Simulation summary

When the reaction Rh(CH2CHCHCH2)(Cp)* → Rh(CH2CHCHCH2)* + (Cp)* on Rh(211) precovered with 1.7 (Cp) per nm² (1.78 nm² of surface per periodic cell) is calculated with rev-vdW-DF2 (remark: the layer rearranges into a higher form than its reference, and a lower one may exist; the search may have missed a lower arrangement of the layer), the Rh-C distance in the transition state (breaking bond) is 2.57 Å, the magnitude of the transition state's imaginary frequency (rigid slab) is 50 cm-1, the net Bader charge on the adsorbate in the transition state is -0.40 e and the zero-point correction to the forward barrier is -0.02 eV.